Simulation summary

formula & space group & case & theory & remark & result & lab value \\
\hline
Cs3Sr2Cl7 (cesium strontium chloride) & I4/mmm, #139 & - & G0W0 with the Bethe-Salpeter equation (from r²SCAN) & - & energy of the lowest direct exciton by G0W0 and the Bethe-Salpeter equation 7.01 eV; calculated binding energy of the exciton that the optical gap counts 1.25 eV & - \\
BaSrCu4O8 & Cmmm & - & DFT-r2SCAN & - & density 4.89 g/cm³; energy above competing phases 11 meV/atom; cohesive energy 4.46 eV/atom & - \\
Rb2SiF6 & Fm-3m & - & r²SCAN+rVV10 & - & density 3.64 g/cm³; energy above competing phases -83 meV/atom; cohesive energy 4.77 eV/atom & density 3.332 g/cm³ \\
HgBiO2Cl & P4/nmm, #129 & - & optB86b-vdW & - & density 8.91 g/cm³; energy above competing phases 143 meV/atom & - \\
Ta2H (tantalum hydride) & P-3m1, #164 & - & DFT-r2SCAN & - & volume 12.9 Å³ per atom & - \\
BeEuSiO4 & P6_3, #173 & - & DFT-r2SCAN & - & density 5.02 g/cm³; energy above competing phases 11 meV/atom; cohesive energy 6.28 eV/atom & - \\
LiYBe2F8 (lithium yttrium beryllium fluoride) & I-4m2, #119 & - & DFT-HSE06 & - & magnetic moment 0.00 μB per atom & - \\
Li7Sc2U2N8 (lithium scandium uranium nitride) & I4/mmm, #139 & - & DFT-r2SCAN & - & magnetic moment 0.04 μB per atom & - \\
KSi2BS6 & P1 & wavelength: 1550 & at 1550 nm, r²SCAN carried to HSE06's gap by Miller's rule & - & largest phase-matched effective d at 1550 nm 6.85 pm/V; phase-matched d²/n³ at 1550 nm 4.92 pm²/V²; powder's d at 1550 nm 7.77 pm/V; largest d for like polarisations at 1550 nm 13.27 pm/V & - \\
MnO2H & Pc, #7 & - & r²SCAN+U & - & formation energy -1.67 eV per atom & MnO2H (monoclinic, P21/c): formation enthalpy -577 kJ/mol (298 K) \\
HfCrP (hafnium chromium phosphide) & Pnma, #62 & - & DFT-r2SCAN & - & largest atomic moment 2.40 μB; magnetisation 0.00 T; size of the spin polarisation at Fermi level 0.0 %; lead of parallel spins over the best other order -170 meV per magnetic atom & - \\
CsCuSe (cesium copper selenide) & Cmcm, #63 & - & DFT-r2SCAN & - & volume 36.8 Å³ per atom & - \\
Hf-Ni-Be compound HfNiBe2 & Cmcm, #63 & - & DFT-r2SCAN & - & volume 12.1 Å³ per atom & - \\
Mn-Co-Ga compound Mn5Co2Ga & Pmn2_1, #31 & - & DFT-r2SCAN & - & magnetic moment 0.74 μB per atom & - \\
LaOsAl4Si2 (lanthanum osmium aluminum silicide) & P4/mmm, #123 & - & DFT-PBE & - & formation energy -0.49 eV per atom & - \\
Ca4CoO5 & R-3m & element: Co & PBEsol+U+V (U and V by linear response) & - & largest moment of an atom by PBEsol+U+V 2.66 μB & - \\
HgAgAsS3 & Cc, #9 & - & DFT-PBE & - & formation energy -0.13 eV per atom & - \\
KLaSi & P63/mmc & - & DFT-r2SCAN & - & density 3.93 g/cm³; energy above competing phases 223 meV/atom; cohesive energy 3.47 eV/atom; states at Fermi level 0.06 per eV per atom & - \\
HoO2H & P6_3mc, #186 & - & DFT-HSE06 & 4f levels left out & calculated least direct gap 6.04 eV & - \\
Ba-Tl-Pb compound BaTlPb2 & P4/mmm, #123 & - & DFT-r2SCAN & - & magnetic moment 0.00 μB per atom & - \\
Ca2NiOsO6 & P21/c & - & r²SCAN+U & - & density 6.22 g/cm³; energy above competing phases -32 meV/atom; states at Fermi level 0.24 per eV per atom & - \\
Mg4BaGeAs2 & R-3m, #166 & - & DFT-HSE06 & - & calculated band gap 0.88 eV & - \\
Hf-W-Os compound HfWOs & Cmcm, #63 & - & DFT-r2SCAN & - & volume 17.4 Å³ per atom & - \\
K-Cd-Bi compound KCd4Bi3 & R-3m, #166 & no spin & DFT-r2SCAN & - & bulk modulus 26 GPa & - \\